DFT results

[PET-OMAD-S (machine-learned potential)] Ta3V3B4 (P2/m, monoclinic): K0 = 243 GPa
[revPBE] Sn2GeSi(010) surface (Cm, monoclinic), 5.5 Å film: γ_surf = 0.22 J/m^2
[HSE06@PBE] K3AuGe4(100) surface (Pmmn, orthorhombic), 16.4 Å film: calculated VBM–CBM gap = 0.61 eV
[revPBE] boron nitride (P-6m2, hexagonal), free-standing 2D crystal, 5 layers: ionisation energy = 5.66 eV
[r2SCAN] Ag3In2 (R-3m, rhombohedral): heat of formation = 0.03 eV per atom
[PBE0@PBE] Ga3P2As (P3m1), neutral As-on-P antisite (site 2 of 2), 24-atom cell: calculated largest spacing between adjacent energy levels near the Fermi level = 2.692 eV, calculated energy of the lowest unoccupied state relative to the highest occupied state = 2.692 eV
[PBEsol] Ge (P-3m1), neutral Ge interstitial, under +1.5% of biaxial strain in the (0001) plane, 36-atom cell, from the pure elements: formation enthalpy = 2.12 eV
[LDA] 2H-zinc monosulfide: calculated minimum vertical band gap = 2.025 eV [experimental value: band gap = 3.91 eV (2H, 2 K, gap at Gamma)]
[PBE] GaBAs2 (P3m1, trigonal), Te_As (next to 4 B), 25% Te: cell length a = 3.892 Å, cell length c = 12.36 Å, mean dopant–neighbour distance over the 4 closest atoms = 2.324 Å, relative change in volume per atom = 8.250 %
[LDA] chalcopyrite AgGaSe2 (I-42d) (remark: doubtful: it includes the strain energy of another functional's geometry): heat of formation = -0.39 eV per atom [experimental value: formation enthalpy = -239.4 kJ/mol, or -0.6203 eV/atom (298 K, EMF)]
[rev-vdW-DF2] WSiC2 (P3m1, trigonal): electronic DOS in a window of about ±0.4 eV centered on the Fermi energy = 0.327 states/eV per atom
[optB88-vdW] LuLaTe6 (Amm2, orthorhombic) (remark: doubtful): electronic DOS in a window of about ±0.2 eV centered on the Fermi energy = 0.244 states/eV per atom
[optB88-vdW] InAlSe2 (Cm, monoclinic), V_Se^0 (site 1 of 6), 36-atom cell, from the pure elements (remark: doubtful: it includes the strain energy of another functional's geometry): formation enthalpy = 3.06 eV
[PBEsol] NbW2S3Se3, V_W^0 (site 2 of 2) in a sheet, 27-atom cell (remark: doubtful): work function Φ = 5.55 eV
[PBEsol] Zr2CN (Pmmm, orthorhombic), N_i^0, under +3% of biaxial strain in the (100) plane ({110} on the underlying cubic axes), 32-atom cell, from the pure elements: formation enthalpy = 1.81 eV
[PBEsol] Al4P2AsSb (Cm), (010) surface, 10.1 Å film (remark: doubtful: it includes the strain energy of another functional's geometry): γ_surf = 0.74 J/m^2
[r2SCAN] Ti5Al2C3 MAX phase, Al_Ti^0 (site 3 of 3), 40-atom cell, from the pure elements (remark: doubtful: it includes the strain energy of another functional's geometry): formation enthalpy = 1.75 eV
[r2SCAN] AlGa3SbAs3 (R3m): harmonic mean of the directional hole effective masses = 0.124 m_e, GH = 42.50 GPa, Young's modulus E in the Hill approximation = 105.4 GPa, mixing energy relative to Al4SbAs3 and Ga4SbAs3 in the P-43m structure = 2.826 meV atom⁻¹, Poisson's ratio νH in the Hill approximation = 0.240, theoretical Vickers hardness (Hv, empirical model) = 6.418 GPa
[PBEsol] Si3Ge2Sn(100) surface (Imm2, orthorhombic), 8.0 Å film, hydrogen-capped: slab thickness between the outermost non-H nuclei = 6.148 Å, smallest separation between two non-hydrogen atoms = 2.381 Å
[PBE+D3(BJ)] WMoSSe3 (P3m1, trigonal), Ga_W (next to 3 S and 3 Se), 1 in 6: cell length a = 3.272 Å, cell length c = 25.10 Å, mean dopant–neighbour distance over the 6 closest atoms = 2.572 Å, relative change in volume per atom = 1.201 %
[PET-MAD-S 1.6 (machine-learned potential)] TaGeSi (P3212, trigonal): volume per atom = 15.0 Å³ per atom
[vdW-DF-C09] SnGeBi4Te8 (C2/m, monoclinic), free-standing 2D crystal, 1 layer (remark: doubtful: it includes the strain energy of another functional's geometry): heat of formation = -0.17 eV per atom
[r2SCAN] Ru2CuAl6(100) surface (C2/m, monoclinic), 8.4 Å film: γ_surf = 1.68 J/m^2
[rigid-ion Morse (force field)] rutile tin(IV) oxide(110) surface (P42/mnm, tetragonal), 16.8 Å film: γ_surf = 1.92 J/m^2